## clean (0001) surface of ruthenium, surface Ru atom (bonded to 9 Ru, and to O of the adsorbate; level with the adsorbate-free surface's top heavy atom) beside reacted SOCl2 (split into OS (on Ru) and 2 × Cl (on Ru)), coverage 0.99 × 10¹⁴ cm⁻²
PBEsol ΔSCF on r2SCAN+rVV10 geometries results
remark: other products may be lower
core-level Ru 3d5/2 binding energy (from the Fermi level, calibrated to one measured line): 279.94 eV
core-level Ru 3d5/2 binding-energy shift (relative to the substrate's own line): -0.05 eV

## amorphous InGaZnO$_{4}$ with 6.9 OH/nm², reaction [C6H6N]* + HfCl4 → Cl* + [C6H6N]HfCl3 at a full inhibitor layer of aniline (bound by aniline + OH* → C6H6N* + H2O; 4.3 per nm²), less one molecule per cell,, 1.16 nm² supercell
optB88-vdW//r2SCAN+rVV10 results
remark: not checked against measurements; from a constrained structure, not a true saddle; one patch of a glass that a learned potential made; the slab has a lower form
transition-state energy (relative to the separated reactants): -0.38 eV
activation barrier (from the adsorbed state): 0.94 eV

## Si-terminated bare CoSi$_{2}$(111) surface (outermost trilayer Si-Co-Si), C atom (in CO; bonded to O, and to Co of the surface) of reacted W(CO)6 (split into C5O5W (on Co and Si) and CO (on Co)), coverage 0.91 × 10¹⁴ cm⁻²
r2SCAN on r2SCAN+rVV10 geometries results
remark: other products may be lower
Bader charge of C (ground state): 0.84 e
Bader charge of C (with the core hole, counting its charge): 0.13 e
adsorbate's gain of Bader electrons with the core hole (which overstates the charge transfer): 1.11

## body-centered cubic molybdenum, vacancy-assisted diffusion of substitutional Ti on Mo sites, path: the lowest for long-range travel
RPBE results
migration barrier: 1.31 eV